Calculations on LiMg2AlSe4 in I-4 with HSEsol yield a mean atomic volume of 24.2 A^3/atom.

Calculations on La6NiAl2 in Immm (without spin polarization) with r2SCAN meta-GGA yield a mean atomic volume of 30.6 A^3/atom.